The (101) surface of germanium (Ge) (I4/mmm) (10.3 Å film with H-terminated surfaces) was studied in r2SCAN, where its ionization energy equals 4.5 eV.
Within HSE06@PBE, 3C-silicon carbide (110) (F-43m) (10.8 Å film with H-terminated surfaces) is found to have an ionization energy of 5.7 eV.
Within r²SCAN+D3(BJ), a 2D slab of InGaS2 (P-3m1) (3-layer) (remark: doubtful) is found to have an ionization energy of 6.0 eV.
A sheet of BiSbSe3 (R3m) (3 layers) was studied in r2SCAN (remark: doubtful), where its ionization energy equals 5.3 eV.
The (110) surface of Cs2SiF6 (Fm-3m) (9.4 Å film) was studied in LDA, where its ionization energy equals 8.0 eV.
α-cristobalite-like carbon dioxide (001) (7.0 Å thick) was studied in PBEsol, where its ionization energy equals 9.1 eV.
Within PBEsol+D3(BJ), a 2D slab of Ga4TeSe3 (P2/m) (2-layer) is found to have an ionization energy of 5.2 eV.
Within HSEsol, the (100) surface of HfO2 (P42/nmc) (9.0 Å film) is found to have an ionization energy of 6.1 eV.
The (11-20) surface of CuPt-ordered In2AsSb (R3m) (8.9 Å film) was studied in PBEsol, where its ionization energy equals 4.7 eV.
The (11-20) surface of CuPt-ordered AlGaAs2 (R3m) (12.2 Å film) was studied in WC, where its ionization energy equals 5.1 eV.
A 2D slab of HgZnCl4 was studied in PBE+D4+U, where its ionization energy equals 7.5 eV.
Within LDA, a 2D slab of MgZnI4 (P2/m) (2-layer) is found to have an ionization energy of 6.4 eV.
A 2D slab of SnSSe (P3m1) (layer count 1) was studied in HSE06 (remark: doubtful), where its ionization energy equals 6.8 eV.
The (11-20) surface of Si2CGe (R3m) (3.6 Å film) was studied in PW91, where its ionization energy equals 4.9 eV.
Within WC, InGaAlP3 (11-20) (P3m1) (8.0 Å thick) is found to have an ionization energy of 5.5 eV.
The (001) surface of rock-salt TlBr (Fm-3m) (16.9 Å film) was studied in optB88-vdW, where its ionization energy equals 5.5 eV.
The (010) surface of MnSbS2Br (C2/m) (5.7 Å film) was studied in PBEsol, where its ionization energy equals 4.6 eV.
rocksalt lead telluride (110) (Fm-3m) (11.6 Å thick) was studied in PBE, where its ionization energy equals 4.6 eV. Measurements on PbTe (Fm-3m) find an ionisation energy of 4.9 eV (photoemission threshold).
In2GaAs3 (11-20) (P3m1) (6.3 Å thick) was studied in PBEsol, where its ionization energy equals 5.0 eV.
Within PBE0@PBE, a sheet of SiGeAsP is found to have an ionization energy of 6.2 eV.
Within PBE, the (001) surface of indium(I) chloride (InCl) (Cmcm) (11.3 Å thick) is found to have an ionization energy of 5.3 eV.
beta-gallium oxide (100) (17.9 Å thick) was studied in PBE, where its ionization energy equals 7.2 eV.
A 2D slab of In5GaSe4S2 (Cm) (layer count 1) was studied in PBE+D3(BJ) (remark: doubtful), where its ionization energy equals 6.1 eV.
Within r2SCAN, the (110) surface of AlSb (F-43m) (8.7 Å film) is found to have an ionization energy of 5.1 eV. Measurements on the (110) surface of AlSb (F-43m) find an ionisation energy of 5.22 eV (single crystal, (110) face, 2e+17 carriers per cm³, 300 K, p-type, photoemission threshold).